Computed values

Compound, Symmetry, Method, Formation enthalpy [eV/atom]
ordered ZrSe1.5Te0.5, #164, PBE+D3(BJ), -1.2